Calculated properties

With HSE06 (relaxed in HSE06), we obtain for interstitial hydrogen in amorphous InGaZnO4 quenched at 270 K/ps (mean over samples, Fermi level at the conduction band minimum, against ½H2) (remark: a learned potential made the glass; the activation energy is too high, to judge by measurements) a ΔEf(min) + ΔEm(long-range) for charge state +1 of 0.29 eV.